{"compound": "tetragonal C1 N2 Ti1 V2", "space_group": "I4mm", "method": "PBEsol", "formation energy from the elements [eV per atom]": -1.20}